Simulation summary

## fourth intermediate in the aqueous oxidation of the Ge-Si bond of Ge(SiH3)2(OH)-SiH3 (a cluster model of SiGe) by H2O2 with F⁻, 3 further explicit waters, etchant at 1 mol/L, its parts already together, multistep oxidation; at this point: with the bond broken and nothing in its place
B3LYP-D4/C-PCM results
Ge–Si distance to the leaving group: 4.148 Å

## the first transition state in the aqueous oxidation of the Ge-Si bond of Ge(OH)2-Si on an edge of a ten-atom cage cut from silicon and capped with H, as on a (100) face, with Si elsewhere (a cluster model of SiGe) by peracetic acid, 3 further explicit waters, etchant at 1 mol/L, multistep oxidation; at this point: Si-O forms
B3LYP-D4/C-PCM results
Ge–Si distance to the leaving group: 2.398 Å
imaginary frequency magnitude: 94 1/cm

## intermediate in the aqueous cleavage of the Ge-Si bond of GeH(OH)2-SiH3 (a cluster model of SiGe) by acid hydrolysis with H3O⁺, 3 further explicit waters, etchant at 1 mol/L, dissociative path; at this point: with the bond broken and nothing in its place
B3LYP-D4/C-PCM results
Ge–Si distance to the leaving group: 3.282 Å

## second intermediate in the aqueous oxidation of the Ge-Si bond of Ge(OH)-Si at a corner of a ten-atom cage cut from silicon and capped with H, as on a (111) face, with Si elsewhere (a cluster model of SiGe) by H2O2, 3 further explicit waters, etchant at 1 mol/L, multistep oxidation; at this point: with the bond broken and nothing in its place
B3LYP-D4/C-PCM results
Ge–Si distance to the leaving group: 4.742 Å

## transition state in the aqueous cleavage of the Ge-Si bond of Ge(OH)3-SiH3 (a cluster model of SiGe) by water (helped by H3PO4), 3 further explicit waters, etchant at 1 mol/L, direct path with no adduct; at this point: Ge-O forms, Ge-Si breaks and 3 H transfers
B3LYP-D4/C-PCM results
Ge–Si distance to the leaving group: 3.543 Å
imaginary frequency magnitude: 97 1/cm
forming Ge–O bond distance: 1.782 Å
angle θ between the incipient bond and the bond to the leaving group (LG): 167 °